First-principles data

With HSE06, we obtain for a substitutional O impurity at the P site in ordered In0.25Al0.75P (space group P-43m) (chemically ordered alloy) (remark: the host's gap may be too narrow; this method missed its lab check) a (+1/-1) thermodynamic transition level above the valence band edge of 1.47 eV and a (+1/-1) thermodynamic transition level below the conduction band edge of 0.93 eV.
Calculations on P (space group Cmce) (black-P-type (axes a < c < b), uniaxial tensile stress along [010]) with optB88-vdW yield a true stress at 1% tensile strain of 0.43 GPa, a true stress at 2.5% tensile strain of 0.97 GPa and a true stress at 5% tensile strain of 1.60 GPa.
With r2SCAN, we obtain for an O atom (bonded to 2 In and 2 Ga at 1.87 to 2.59 Å) in amorphous In-Ga-Zn oxide (In:Ga:Zn = 3:2:1) (defect-free, quenched sample 6) (remark: such values missed their lab check; a learned potential made the glass) an oxygen-17 quadrupolar coupling C_Q of 3.39 MHz and a η_Q of 0.83.
Calculations on a Ga atom (bonded to 5 O; 3.77 Å from the defect) at interstitial H (charge -1; as H on metal; nearest metals Zn at 1.7 Å, Zn at 2.0 Å, In at 2.4 Å, In at 2.8 Å and Ga at 3.6 Å) in amorphous InGaZnO_x (In/Ga/Zn molar ratio 2/3/1) with LAK on r2SCAN geometries (remark: such values missed their lab check; a learned potential made the glass; usually not the lowest form at this charge; includes a lasting rearrangement of the glass) yield a C_Q(⁷¹Ga) of -12.8 MHz.